With r2SCAN+U shifted to the HSE06 gap, we obtain for Sr₂YMn₂AlO₇ [Ima2, No. 46] a refractive index at 589 nm (along a) of 1.96, a refractive index at 589 nm (along b) of 1.95 and a refractive index at 589 nm (along c) of 1.93.